BEEF-vdW run on PbCdTe2 [P4/mmm] finished: formation energy = -0.1 eV per atom
DFT-LDA run on Fe2Co5Ni [#139] finished: formation energy = 0.0 eV per atom
DFT-LDA run on VTi5C6 [#12] (remark: doubtful: it includes the strain energy of another functional's geometry) finished: formation energy = -0.9 eV per atom
r²SCAN run on ordered Sr0.5Ca0.5O [#164] finished: formation energy = -3.0 eV per atom
SCAN+rVV10 run on Ta2Pt3 [Immm] (remark: doubtful: it includes the strain energy of another functional's geometry) finished: formation energy = -0.8 eV per atom
GGA-PBEsol run on Mg2SrUO6 [#148] finished: formation energy = -2.9 eV per atom
WC run on YCo2As2 [#139] finished: formation energy = -0.8 eV per atom
GGA-PBEsol run on CoZrNi2Si4 [Pmm2] finished: formation energy = -0.5 eV per atom